{"formula": "Ti3P2S8", "sg": "P-3m1, No. 164", "xc": "r2SCAN meta-GGA", "magnon stiffness [meV Å²]": 573, "exchange stiffness parameter [pJ/m]": 1.6}
{"formula": "orthorhombic InGaN2(010) [wurtzite (10-10)] grown on orthorhombic Ba3P4(110)", "xc": "r2SCAN+rVV10", "interfacial dipole shift [eV]": 2.02}